| Crystal | Space group | Functional | Difference in %R between polarizations (λ = 633 nm) [points] | a* minus b* in the CIE L*a*b* colour space |
|---|---|---|---|---|
| ZnSc8Hf3Ti4N16 | R3m | DFT (r2SCAN) | 15 | 15 |